First-principles data

* AuZn2 [I4/mmm]: PBEsol electronic density of states near the Fermi level (within about 0.2 eV) 0.260 states/eV per atom, average electron speed at the Fermi level 11.96 10⁵ m/s
* SnPbGe2 [R3m]: RPBE electronic density of states near the Fermi level (within about 0.2 eV) 0.141 states/eV per atom
* Ge5Si2C [P3m1], -1.5% uniaxial strain along [11-20]: PBE (remark: doubtful) electronic density of states near the Fermi level (within about 0.2 eV) 0.066 states/eV per atom
* CeNi2Ge2 [I4/mmm]: LDA (VWN) (remark: doubtful) electronic density of states near the Fermi level (within about 0.2 eV) 1.385 states/eV per atom
* PtNiCu2Al4 [Pmm2], under +2.25% shear between [001] and [010]: BLYP electronic density of states near the Fermi level (within about 0.2 eV) 0.247 states/eV per atom
* TiMo2S6, sheet: RPBE electronic density of states near the Fermi level (within about 0.2 eV) 0.227 states/eV per atom
* Ga5N2P2As [R3m], +2% axial strain along [0001] at fixed cross-section: PBE electronic density of states near the Fermi level (within about 0.2 eV) 0.059 states/eV per atom, elastic strain energy 3.995 meV/atom, uniaxial stress (tension positive) 3.688 GPa
* Mn6AlGaC2 [Fm-3m], uniaxial [111] strain of +1.6%: optB88-vdW electronic density of states near the Fermi level (within about 0.2 eV) 0.781 states/eV per atom, near-E_F spin polarization -39.96 %, largest local spin magnetic moment μ_spin 1.348 μB
* CaIn2C2 [P2/m]: LDA electronic density of states near the Fermi level (within about 0.2 eV) 0.291 states/eV per atom
* Cu2NiSn [Pm], under +3% shear between [001] and [010]: PBE electronic density of states near the Fermi level (within about 0.2 eV) 0.429 states/eV per atom
* Pd6AlBi [P4/mmm]: PBEsol (remark: doubtful) electronic density of states near the Fermi level (within about 0.2 eV) 0.314 states/eV per atom
* SrInSi2 [P4/mmm], under 0.5 GPa pressure: PBE+SOC electronic density of states near the Fermi level (within about 0.2 eV) 0.436 states/eV per atom